First-principles data

BaCa2PSb (P4mm, tetragonal) / SevenNet-l3i5 (machine-learned potential) / shear modulus (Hill average) 8.39 GPa / Young's modulus (Hill average) 22.22 GPa / elastic constant C11 44.37 GPa / elastic constant C12 13.99 GPa / elastic constant C13 13.91 GPa / elastic constant C33 24.77 GPa
CoPtZn2 (Fm-3m, cubic) / PET-OMat-S (machine-learned potential) / shear modulus (Hill average) 52.51 GPa / Young's modulus (Hill average) 142.5 GPa / elastic constant C11 195.5 GPa / elastic constant C12 151.4 GPa / elastic constant C44 92.59 GPa / Poisson's ratio (Hill average) 0.357
Pb3TiO5 (P21) / SevenNet-0 (machine-learned potential) / shear modulus (Hill average) 16.15 GPa / Young's modulus (Hill average) 36.22 GPa / Poisson's ratio (Hill average) 0.121
Li2TlAsS4 (I-42m, tetragonal) / DFT (PBEsol) / shear modulus (Hill average) 14.19 GPa / Young's modulus (Hill average) 36.90 GPa / elastic constant C11 60.70 GPa / elastic constant C12 33.09 GPa / elastic constant C13 19.07 GPa
La4SiAs2Se (P2/m, monoclinic) / DFT (PBEsol) / shear modulus (Hill average) 38.47 GPa / Young's modulus (Hill average) 97.25 GPa / Poisson's ratio (Hill average) 0.264
Sr2WO5 (C2) / MACE-MPA-0 (machine-learned potential) / shear modulus (Hill average) 18.62 GPa / Young's modulus (Hill average) 50.30 GPa / highest zone-centre vibration of the computed cell 762.4 cm⁻¹ / Poisson's ratio (Hill average) 0.350 / longitudinal speed of sound in a polycrystal 3.976 km/s / transverse speed of sound in a polycrystal 1.908 km/s
In3BiTe4 (I4/mmm) / PET-MAD-S 1.6 (machine-learned potential) / shear modulus (Hill average) 15.19 GPa / Young's modulus (Hill average) 40.25 GPa / elastic constant C11 81.33 GPa / elastic constant C12 23.33 GPa / elastic constant C13 15.94 GPa / elastic constant C33 73.15 GPa
spinel CdAl2O4 (Fd-3m) / HSE06 hybrid DFT / shear modulus (Hill average) 75.42 GPa / Young's modulus (Hill average) 200.7 GPa / elastic constant C11 253.5 GPa / elastic constant C12 169.5 GPa / elastic constant C44 111.5 GPa / Poisson's ratio (Hill average) 0.331